Computed values

Crystal, Space group, Functional, Mean Zn–neighbor distance (6 nearest neighbors) [Å]
F₈Mg₃Zn, Immm, DFT-PBEsol, 2.036